DFT results

## HfSe2 (P21/c), +2% biaxial strain in the (100) plane, other dimensions held
DFT (PBE) results
remark: doubtful
static relative permittivity: 25.4
measured: unstrained HfSe2 (CdI2 type, P-3m1): static permittivity = 38.2 (in the basal plane, 298 K, from oscillator fit to reflectance, infrared reflectance)

## Cd4HgTe5 (R3m), +1.6% (0001) biaxial strain
Stillinger-Weber (force field) results
elastic strain energy: 4.173 meV/atom
average in-plane normal stress (+ tensile, − compressive): 1.212 GPa